First-principles data

| Crystal | Symmetry | System | Functional | Remark | Result | experiment |
|---|---|---|---|---|---|---|
| monoclinic tantalum niobium oxide (TaNb3O8) | C2/m | - | WC | - | DOS near EF (about ±0.4 eV) 0.469 states/eV per atom | - |
| triclinic Ru-Ga compound Ru3Ga4 | P-1 | - | DFT (PBEsol) | - | DOS near EF (about ±0.4 eV) 0.715 states/eV per atom | - |
| orthorhombic tungsten phosphide (WP2) | Cmc21 | substitutional Ge on the P site (Ge_{P}) (4-fold site), 1 in 24 | PW91 | - | DOS near EF (about ±0.4 eV) 0.205 states/eV per atom | - |
| tetragonal lanthanum iridium germanide (LaIrGe3) | I4mm | neutral antisite Ir on the Ge sublattice (Ir_{Ge}) (4-fold site), 25-atom cell | DFT (PBE) | - | DOS near EF (about ±0.4 eV) 0.358 states/eV per atom | - |
| cubic niobium oxide (NbO) | Pm-3m | - | r2SCAN meta-GGA | - | DOS near EF (about ±0.4 eV) 0.356 states/eV per atom | - |
| hexagonal Ni2AsSb | P-6m2 | neutral vacant As site (Va_{As}), 32-atom cell | WC | - | DOS near EF (about ±0.4 eV) 0.588 states/eV per atom | - |
| InAlNSb | R3m | Ge substituting for Sb, 1 in 7 | DFT (PBEsol) | doubtful | DOS near EF (about ±0.4 eV) 0.246 states/eV per atom | - |
| monoclinic Hf-Ti compound HfTi | Cm | - | DFT (PBEsol) | - | DOS near EF (about ±0.4 eV) 1.144 states/eV per atom | - |
| BiRuO3 | R3c | Sn substituting for Bi, 1 in 6 | RPBE | doubtful | DOS near EF (about ±0.4 eV) 0.577 states/eV per atom | - |
| IrPdSi2 | Pmn21 | (100) surface, 5.2 Å film | r2SCAN meta-GGA | - | DOS near EF (about ±0.4 eV) 0.349 states/eV per atom | - |
| tetragonal Ti-Co-Al compound TiCo2Al | P4/mmm | substitutional Fe on the Al site (Fe_{Al}), 25% Fe | DFT-LDA | doubtful | DOS near EF (about ±0.4 eV) 0.855 states/eV per atom; DOS spin polarization near EF -11.95 % | - |
| rhombohedral gold indium antimonide (Au2In3Sb) | R3m | substitutional Zn on the Au site (Zn_{Au}) (next to 5 In and 3 Sb), 1 in 8 | DFT (PBE) | - | DOS near EF (about ±0.4 eV) 0.351 states/eV per atom | - |
| Pd3PtSiGe3 | Imm2 | - | DFT (PBE) | - | DOS near EF (about ±0.4 eV) 0.251 states/eV per atom; enthalpy of mixing ΔH_mix from the I4mm end members Pd4SiGe3 and Pt4SiGe3 -4.231 meV atom⁻¹ | - |
| monoclinic hafnium zirconium titanium silicide (HfZr2TiSi4) | Pm | substitutional Nb on the Zr site (Nb_{Zr}) (site 4 of 4), 25% Nb | DFT (PBEsol) | - | DOS near EF (about ±0.4 eV) 0.369 states/eV per atom | - |
| monoclinic Nb6BC3 | C2 | neutral antisite B on the C sublattice (B_{C}) (next to 1 C and 8 Nb), 30-atom cell | r2SCAN+D3(BJ) | - | DOS near EF (about ±0.4 eV) 0.364 states/eV per atom | - |
| monoclinic aluminum hafnium zirconium carbide (Al4HfZrC5) | Cm | substitutional Ga on the Al site (Ga_{Al}) (site 1 of 4), 1 in 12 | DFT (PBE) | - | DOS near EF (about ±0.4 eV) 0.153 states/eV per atom | - |
| trigonal B3N2P | P3m1 | substitutional O on the N site (O_{N}) (site 1 of 2), 5.56% O | DFT (PBEsol) | - | DOS near EF (about ±0.4 eV) 0.069 states/eV per atom | - |
| tetragonal Fe2As | P4/nmm | - | revTPSS | - | DOS near EF (about ±0.4 eV) 0.896 states/eV per atom; DOS spin polarization near EF -49.12 %; maximum spin magnetic moment on a single atom 2.606 Bohr magnetons | ordered moment = 2.05 μB (Cu2Sb type, for Fe, site M(II)) |
| rhombohedral Ni4GeSi3 | R3 | - | DFT (PBEsol) | - | DOS near EF (about ±0.4 eV) 0.389 states/eV per atom | - |
| La3Al11 | Immm | - | DFT (PBEsol) | - | DOS near EF (about ±0.4 eV) 0.364 states/eV per atom | - |
| Zn3Si2GeS9 | - | two-dimensional (2D) nanosheet | PBE+D3(BJ) | - | DOS near EF (about ±0.4 eV) 0.215 states/eV per atom | - |
| monoclinic SnPb3Ge4Si4 | Cm | - | r2SCAN meta-GGA | - | DOS near EF (about ±0.4 eV) 0.066 states/eV per atom; enthalpy of mixing ΔH_mix from the Cm end members SnGeSi and PbGeSi 10.68 meV atom⁻¹ | - |
| B2 TiOs | - | - | DFT (PBEsol) | - | DOS near EF (about ±0.4 eV) 0.206 states/eV per atom | - |
| PtSn4 | Ccce | - | DFT (PBEsol) | - | DOS near EF (about ±0.4 eV) 0.346 states/eV per atom | - |
| trigonal Al-Ni compound Al2Ni | P-3m1 | - | AM05 | - | DOS near EF (about ±0.4 eV) 0.441 states/eV per atom | - |
| rock-salt TiN | - | substitutional Nb on the Ti site (Nb_{Ti}), 12.5% Nb | WC | - | DOS near EF (about ±0.4 eV) 0.395 states/eV per atom | - |
| HfSnS2Se2 | - | substitutional Sb on the Sn site (Sb_{Sn}) in a sheet, 25% Sb | PW91 | - | DOS near EF (about ±0.4 eV) 0.142 states/eV per atom | - |
| monoclinic Al2InB3Sb6 | Cm | - | r2SCAN+rVV10 | - | DOS near EF (about ±0.4 eV) 0.081 states/eV per atom | - |
| orthorhombic Pt-Ag-Cu compound PtAgCu2 | Pmm2 | - | DFT-LDA | - | DOS near EF (about ±0.4 eV) 0.414 states/eV per atom | - |
| monoclinic Ga4Se3Te3 | Cm | - | PBE+D3(BJ) | - | DOS near EF (about ±0.4 eV) 0.253 states/eV per atom | - |
| tetragonal Ti-Nb-Ru compound TiNbRu2 | P4/mmm | substitutional Co on the Ru site (Co_{Ru}), 1 in 16 | DFT (PBEsol) | doubtful | DOS near EF (about ±0.4 eV) 0.778 states/eV per atom; DOS spin polarization near EF 1.49 % | - |
| hexagonal tungsten molybdenum nitride (WMo3N4) | P-6m2 | neutral vacant N site (Va_{N}) (next to 6 Mo), 32-atom cell | DFT-LDA | - | DOS near EF (about ±0.4 eV) 0.405 states/eV per atom | - |